First-principles data

crystal; system; theory; remark; ε(-1/-2) − E_VBM, In0.5Ga0.5As [eV]
As dangling bond (backed by one As, one Ga and one In) with O in place of the As near the interface of Al2O3 on As-terminated In0.5Ga0.5As(001); 0.9 Å into the In0.5Ga0.5As from its upper (001) interface with Al2O3, arsenic-terminated (interface 1); HISS; "one site in one model; a metastable level in HSE06; includes a wider rearrangement of the stack; the same calculation in HSE06 missed its lab check"; 0.08